bare C54-TiSi₂(001) surface relative to amorphous SiO₂ (OH density 4.1 nm⁻²), initial uptake of bis(ethylbenzene)molybdenum with no inhibitor, p_precursor = 10 Pa by transition-state theory on rev-vdW-DF2//r2SCAN+rVV10 (no better than guessing on published processes) (remark: this method missed its lab check on sticking probabilities; first steps on ideal surfaces, not a film's selectivity; one patch of a glass that a learned potential made; the limits are for a further step that takes 1 s or no time; the slab has a lower form; this approach missed its lab check on selectivity; uptake on SiO2 is rough; uptake on TiSi2(001) may be too high) -> lower limit of log10(uptake rate on TiSi₂(001) / uptake rate on SiO₂) at 150 °C 6.5, lower limit of log10(uptake rate on TiSi₂(001) / uptake rate on SiO₂) at 250 °C 6.4, lower limit of log10(uptake rate on TiSi₂(001) / uptake rate on SiO₂) at 350 °C 6.3, log10 of the TiSi₂(001)/SiO₂ uptake rate ratio, upper limit, at 150 °C 8.9, log10 of the TiSi₂(001)/SiO₂ uptake rate ratio, upper limit, at 250 °C 10.9, log10 of the TiSi₂(001)/SiO₂ uptake rate ratio, upper limit, at 350 °C 12.3